Computed values

crystal	symmetry	system	theory	remark	result	experimental value
Hg3Zn5S6Te2	P3m1	-	vdW-DF2	doubtful: it includes the strain energy of another functional's geometry	ΔHf -0.41 eV/atom	-
BiMoN3	Ama2	under uniaxial strain of +1% in the [100] direction	HSE06	-	longest N bond length in the first coordination shell 2.080 Å; mean strain normal to the load axis -0.435 %	-
Sr3Tl	P4/mmm	-	r²SCAN	-	Fermi velocity averaged over the Fermi surface 3.895 10⁵ m/s; G_VRH 11.82 GPa; aggregate Young's modulus Y (VRH) 29.03 GPa; C11 38.61 GPa; C12 4.95 GPa; C13 12.28 GPa	-
ZnHgSSe	P3m1	-	Stillinger-Weber (force field)	without LO-TO splitting	highest optical phonon frequency at Γ 408 1/cm	-
Hf2VSe3Te3	P3m1	fixed Hf2TaSe3Te3 cell	HSE06	-	theoretical band-gap energy 0.00 eV	-
Mo4Rh8Co3Ir	Cm	-	HSE06	-	theoretical band-gap energy 0.00 eV	-
Nb3AlN2	P63/mmc	-	PBEsol	without LO-TO splitting	highest optical phonon frequency at Γ 553 1/cm	-
Fe2CoNi	P-6m2	-	LDA	-	magnetic moment 1.43 Bohr magnetons per atom	-
ZrS3	P21/m	under uniaxial strain of -2.25% in the [001] direction	r²SCAN+rVV10	-	theoretical direct band gap 1.520 eV	unstrained ZrS3 (ZrSe3 type, P21/m): smallest direct gap 2.57 eV (single crystal, E perpendicular to b, optical absorption)
CoNiCu4Al4	Cm	under uniaxial strain of -0.5% in the [001] direction	PBEsol	-	density of electronic states g(E) within roughly 0.2 eV on either side of the Fermi level 0.543 states/eV per atom; strain energy per atom 0.162 meV/atom; uniaxial stress (tension positive) -0.640 GPa	-
2H beta-CuCNS	-	under uniaxial strain of -4.5% in the [11-20] direction, other dimensions fixed	r²SCAN	-	conduction-band effective mass 0.72 m₀	-
Na2FeH4	I4/mmm	-	LDA	doubtful	maximum local spin moment 1.049 μB	-